DFT results

formula & system & method & remark & trap energy E$_{T}$ − E$_{V}$ for the +1/0 transition, with respect to the a-In$_{3}$GaZn$_{2}$O$_{8}$ valence band [eV] \\
\hline
In-on-Al substitutional defect near the amorphous Al$_{2}$O$_{3}$/amorphous In$_{3}$GaZn$_{2}$O$_{8}$ heterointerface & layer: amorphous Al$_{2}$O$_{3}$, distance from interface 1: 0.3 Å, bonded atoms: 4 O & HISS & one site in one model; a charge may be bound only by the small cell; the same calculation in HSE06 missed its lab check & 1.34 \\
Ga-on-Hf substitutional defect near the amorphous HfO$_{2}$/amorphous In$_{3}$GaZn$_{2}$O$_{8}$ heterointerface & layer: amorphous In$_{3}$GaZn$_{2}$O$_{8}$, distance from interface 1: 0.1 Å, bonded atoms: 6 O & HISS & one site in one model; a metastable level in HSE06; involves a charge at which the stack's own anions bond to each other; the same calculation in HSE06 missed its lab check & 2.19 \\